Computed values

Calculations on Ru3Rh2Pt (space group P3m1) with hybrid DFT (HSE06) yield a density of states within about 0.2 eV of the Fermi energy of 0.861 states/eV per atom.
With DFT-PBEsol, we obtain for SrHOBr (space group P6_3mc) a static εr of 7.0.
With MACE-MPA-0 (machine-learned potential), we obtain for Co2C (space group Pnnm) a lowest ω_opt(Γ) (< 0 if imaginary) of 89.73 1/cm.
With hybrid DFT (HSE06), we obtain for CaPdAuZn (space group R3m) a calculated VBM–CBM gap of 0.00 eV.
Calculations on Sc2MoB6 (space group P6/mmm) with DFT (LDA) (remark: without LO-TO splitting) yield a highest-frequency Γ mode without LO–TO splitting of 884 1/cm.
With DFT (r2SCAN), we obtain for SnIn4Te7 (space group P-3m1) (remark: doubtful: it includes the strain energy of another functional's geometry) an E_form of -0.35 eV atom⁻¹.
Calculations on TiCrN2 (space group P4/mmm) with DFT (r2SCAN) (remark: doubtful) yield a largest normal-mode wavenumber at the simulation cell's Brillouin-zone center of 567.4 1/cm and a largest local spin magnetic moment μ_spin of 2.317 μ_B.
Calculations on ScAgGa2 (space group P4/mmm) with DFT-PBEsol yield a lowest ω_opt(Γ) (< 0 if imaginary) of 105.3 1/cm.
With DFT-PBEsol, we obtain for BaSr2CaTe4 (space group Cmmm) a mean clamped-ion dielectric constant of 6.436 and a directionally averaged long-wavelength refractive index of 2.537.
With DFT-PBEsol, we obtain for MgSiO3 post-perovskite (space group Cmcm) a Debye temperature from elastic wave velocities of 899.3 K. Measurements on MgSiO3 (enstatite, Pbca) find a Debye temperature of 731 K (298 K, from elastic constants, from room-temperature elastic moduli).
With r2SCAN+D3(BJ), we obtain for Br (space group Fmmm) (at 2 GPa) a lowest ω_opt(Γ) (< 0 if imaginary) of 16.86 1/cm.
Calculations on GeSi5 (space group Imm2) (same cell size and shape as SnSi5) with hybrid DFT (HSE06) yield a calculated VBM–CBM gap of 1.23 eV.
With DFT (r2SCAN), we obtain for Ta3W5 (space group Im-3m) a density of states within about 0.2 eV of the Fermi energy of 0.501 states/eV per atom.
With hybrid DFT (HSE06), we obtain for Mg6NPAs2 (space group Fm-3m) an E_form of -0.61 eV atom⁻¹.
With DFT-PBEsol, we obtain for MgMoN2 (space group P6_3/mmc) ((0001) plane strained biaxially by +2%) a ΔE vs. the undeformed cell of 15.32 meV atom⁻¹ and a direction-averaged in-plane stress σip (positive for tension) of 12.92 GPa.
Calculations on HfNbV2C4 (space group P2/m) with DFT-PBEsol yield a bulk modulus of 298 GPa.
With DFT (r2SCAN), we obtain for Al7P3AsSb3 (space group R3m) a lowest ω_opt(Γ) (< 0 if imaginary) of 37.01 1/cm, an average κL at 300 K of 25.82 W/mK, a lattice thermal conductivity perpendicular to the c axis at 300 K of 32.18 W/mK, a c-axis lattice thermal conductivity at 300 K of 13.10 W/mK and a lattice thermal conductivity (κxx + κyy + κzz)/3 at 300 K with one isotope per element of 26.12 W/mK.
Calculations on RbK3Zn2As2H2 (space group Pm) (under uniaxial strain of -3.6% in the [001] direction) with DFT (r2SCAN) yield a ΔE vs. the undeformed cell of 2.444 meV atom⁻¹ and a uniaxial stress (tension positive) of -0.812 GPa.
Calculations on ordered ZnSe0.4Te0.6 (space group R3m) with LAK yield a calculated VBM–CBM gap of 1.35 eV.
Calculations on Ca2Ge4AsP3 (space group Pm) with rVV10 yield a mean atomic volume of 22.4 Å3/atom.
With PET-OMat-S (machine-learned potential), we obtain for ordered Mg0.5Cd0.5Sc (space group P4/mmm) an E_form of -0.18 eV atom⁻¹.
With DFT-PBEsol, we obtain for TiTa2Nb3 (space group P4/mmm) (+1.5% uniaxial strain along [110]) a mean atomic volume of 17.4 Å3/atom.
Calculations on CuAl3 (space group P2_1/m) with EAM (force field) yield a mean atomic volume of 15.5 Å3/atom.
With HISS, we obtain for Sr4AsBiO (space group I4mm) a calculated VBM–CBM gap of 1.94 eV.
With N12, we obtain for In3Ga2B2Bi7 (space group R3m) a density of states within about 0.4 eV of the Fermi energy of 0.222 states/eV per atom.
With PBEsol+DMFT, we obtain for LaCoP (space group I41md) (-0.8% biaxial strain in the (001) plane) a maximum PM-phase persistent d-shell moment of 0.353 μ_B, a largest instantaneous d-shell moment m_inst of 1.455 μ_B and a quasiparticle mass enhancement of 1.471.
With MS2, we obtain for Mo2IrRh (space group P4/mmm) (+0.8% biaxial strain in the (001) plane) a mean atomic volume of 14.7 Å3/atom.
With PET-OMat-S (machine-learned potential), we obtain for Hf3NbCN3 (space group I4mm) a bulk modulus of 250 GPa.
Calculations on LaGe2 (space group R-3m) with DFT-PBEsol yield a ρλ perpendicular to the c-axis of 13.82 10⁻¹⁶ Ω m² and a ρ × λ parallel to the c axis of 24.56 10⁻¹⁶ Ω m².
With hybrid DFT (HSE06), we obtain for PbB2SiO6 (space group R-3) a bulk modulus of 144 GPa.
With DFT (LDA), we obtain for Y2CrN (space group R-3m) a density of states within about 0.2 eV of the Fermi energy of 1.020 states/eV per atom, a mean Fermi speed of 2.131 10⁵ m/s, a DOS spin polarization near EF of -17.08 % and a largest local spin magnetic moment μ_spin of 3.573 μ_B.
Calculations on La2PdCuGe2 (space group P-6m2) (under uniaxial strain of +0.8% in the [1-100] direction) with HISS yield a mean atomic volume of 22.8 Å3/atom.